DFT results

PBEsol gives the (010) surface of AgCuNiSn intermetallic [Ama2, #40] (d_slab = 8.9 Å) a surface energy per unit area of 0.99 J/m^2. optPBE-vdW gives the (001) surface of YAgSSe [P2₁, #4] (d_slab = 13.0 Å) a computed smallest direct gap of 1.639 eV.